With GGA-PBEsol, we obtain for IrNi3Si2 (P-6m2) a cell volume per atom of 11.6 Å3/atom.
With GGA-PBEsol, we obtain for Hg6STe5 (P3m1) a cell volume per atom of 33.1 Å3/atom.